## Eu2Co3RuSi4 (C222)
r²SCAN results
enthalpy of mixing ΔH_mix from the I4/mmm end members EuRu₂Si₂ and EuCo₂Si₂: 1.482 meV/atom
Poisson's ratio (Hill): 0.191
longitudinal wave speed cL in a polycrystal: 5.485 km/s
shear sound speed (polycrystalline): 3.389 km/s
elastic-constant Debye temperature TD: 443.3 K